Computed values

| Crystal | Case | Method | Remark | Result |
|---|---|---|---|---|
| clean (110) facet of Mo | reaction [C5H14NSi]* + InCp → C5H5* + [C5H14NSi]In* (InCp = (cyclopentadienyl)indium) at a full inhibitor layer of (dimethylamino)trimethylsilane (bound by SiMe3(NMe2) → SiC5H14N* + ½ H2; 2.0 per nm²), slab cell with a surface area of 1.54 nm² | r2SCAN+rVV10 | not checked against measurements; from a constrained structure, not a true saddle | transition-state energy (relative to the separated reactants) 0.37 eV; activation barrier (from the adsorbed state) 0.79 eV |
| bare Ru(0001) | reaction Ru(EtCp)2 → C14H17Ru* + H* (by C-H scission; Ru(EtCp)2 = bis(ethylcyclopentadienyl)ruthenium) at a full inhibitor layer of p-toluidine (bound by toluidine → C7H8N* + ½ H2; 1.9 per nm²), less one molecule per cell,, 1.57 nm² cell | r2SCAN+rVV10 | not checked against measurements; a higher saddle may lie on the way | transition-state energy (relative to the separated reactants) -1.24 eV; activation barrier (from the adsorbed state) 1.12 eV; shift of the transition-state energy by the inhibitor (inhibited less uninhibited surface, each at its best site) 1.05 eV |